With r2SCAN+U, we obtain for BaLaBiNiO₆ [No. 1] a lattice vibrational free energy at 50 K of 51 meV atom⁻¹, a lattice vibrational free energy at 100 K of 49 meV atom⁻¹, a lattice vibrational free energy at 200 K of 36 meV atom⁻¹, a lattice vibrational free energy at 298 K of 15 meV atom⁻¹, a lattice vibrational free energy at 600 K of -90 meV atom⁻¹ and a lattice vibrational free energy at 1000 K of -286 meV atom⁻¹.